Computed values

With DFT (r2SCAN), we obtain for W on Rh's site in RhAl in Pm-3m (rich limits set by the pure elements or spontaneous vacancies, ignoring other compounds) (remark: not checked against measurements) a W impurity formation energy in the Rh-rich limit, referenced to bulk W of 2.97 eV and a W impurity formation energy in the Al-rich limit, referenced to bulk W of 1.19 eV.
With transition-state theory on RPBE with PBEsol's prefactor, we obtain for a single Rh adatom on Rh(111) with Pd in a quarter of its top layer (remark: not checked against measurements; functionals disagree on its spin; the added element's arrangement is assumed) a hopping rate per path in the easiest direction at 25 °C of 11000 s⁻¹, a hopping rate per path in the easiest direction at 100 °C of 530000 s⁻¹, a hopping rate per path in the easiest direction at 250 °C of 4.3e+07 s⁻¹ and a hopping rate per path in the easiest direction at 400 °C of 4.9e+08 s⁻¹.
With optB88-vdW//rev-vdW-DF2, we obtain for the transfer of SiCl from adsorbed cyclo[CH(SiCl)CHCHCHCH] to the Si-terminated HfSi(210) surface (axes b < c < a) to leave adsorbed cyclopentadienyl (remark: not checked against measurements) a reaction energy at infinite separation of the adsorbed species of -0.31 eV.
With HSE06 on r2SCAN geometries, we obtain for crystalline AlAs (F-43m) containing 6.25 S_As impurities per hundred As sites (1.4×10²¹ cm⁻³) (regularly spaced neutral dopants, constrained to the pristine r2SCAN cell, no SO coupling) (remark: not checked against measurements) an EF − EC of 0.506 eV.
Calculations on the Al-H pair (Al_{Ti}–H_{i}) in anatase (titania) (charge +1, spin 1/2, about Cs symmetry, nucleus: O with 1 Al at 1.92 Å and 2 Ti at 2.08 to 2.35 Å, with the most spin) with hybrid DFT (HSE06) (remark: a lower, rearranged state exists) yield a p-orbital spin population in the atom's PAW sphere of 0.703 electrons.
With harmonic transition-state theory on r2SCAN+rVV10//rev-vdW-DF2, we obtain for *AlH2I → *AlH2 + *I on Ni2Al3(10-11) (Al-terminated) (remark: the same calculation in rev-vdW-DF2 missed its lab check on barriers) a log10(k1/s⁻¹), forward step, T = 200 °C of 11.0, a log10(k1/s⁻¹), forward step, T = 300 °C of 11.3, a log10(k1/s⁻¹), forward step, T = 400 °C of 11.5, a log10 of the backward rate constant in site⁻¹ s⁻¹ at 300 °C and unit coverages of 9.0 and a base-10 logarithm of the reactive sticking coefficient at 300 °C of 0.0.
With r2SCAN+rVV10, we obtain for the etch step (*N)Si(OH)3 + H2O(g) → *NH + Si(OH)4(g) (H2O breaking the last Si-N back bond; once the site has reacted with 2 H2O; the site also has a dative bond to *NH2) on NH2/NH-terminated β-Si3N4(10-10) (4.5 NH2/nm², 4.5 NH/nm²) (1.32 nm² slab model) (remark: not checked against measurements) a reactant adsorption energy (negative if bound) of -0.75 eV, a ΣE(isolated products) − ΣE(isolated reactants) of -0.21 eV, a reaction energy from separated reactants to adsorbed products of -1.64 eV and an energy required to desorb the volatile reaction product of 1.43 eV.
Calculations on β-Ga2O3 (C2/m) with 8.33% Y occupancy of the Ga sublattice (N_Y = 3.2×10²¹ cm⁻³) (neutral dopant in a periodic supercell, site coordinated by 6 O, undoped r2SCAN lattice parameters, without SOC) with HSE06 on r2SCAN geometries (remark: this method missed its lab check) yield a computed doping-induced change in the separation of the host-like conduction and valence band edges of 0.313 eV.
With rev-vdW-DF2 on r2SCAN+rVV10 geometries, we obtain for one Ne atom in amorphous HfAl2O5 (at one cell's lowest site, centred 2.43 Å from the nearest atom of the undisturbed glass, closest contact Ne to O 2.54 Å) (remark: not checked against measurements; a learned potential made the glass) a gas insertion energy E_ins (w.r.t. the free gas, negative for binding) of 0.37 eV.
With DD-RSH-CAM, we obtain for interstitial Co in ZrSiO4 in I41/amd (remark: a lower state may be missing; not converged with the cell's size; less sure for a partly filled d or f shell; the carriers may be the host's own; a charge may not be stable; this method missed its lab check) a transition level (4+/3+) above Ev of 0.95 eV and a transition level (4+/3+) below Ec of 7.05 eV.
Calculations on the fourth transition state in the aqueous cleavage of the Ge-N bond of GeF3-NHGe(OH)3 (a cluster model of the oxidised surface of a nitride of Ge) by H3PO4 (3 further explicit waters, etchant at 1 mol/L, associative path; at this point: H transfer) with ωB97M-V/SMD//B3LYP-D4 yield a Ge-N Wiberg bond order (bond to the leaving group) of 0.47, a partial charge on the central Ge from IAO population analysis of 1.81 e and an IAO-derived partial atomic charge on the N being displaced of -0.88 e.
Calculations on C trapped at a vacancy of Ni in NiSi2 in Fm-3m (C next to 4 Si, including the vacancy's formation, C taken from diamond, removed Ni referred to the pure element) with RPBE on rescaled r2SCAN geometries (remark: not checked against measurements) yield an energy of solution ΔE_sol (ZPE not included) of 3.97 eV.